O dangling bond (backed by one Ge) near the interface of GeO2 on Ge(001), 5.0 angstroms inside the GeO$_2$ (amorphous) from interface 2 by HISS (remark: one site in one model; shallow levels aren't counted) -> stable charge with the Fermi level at the VBM of Ge 0.00 e, stable charge with the Fermi level at the CBM of Ge -1 e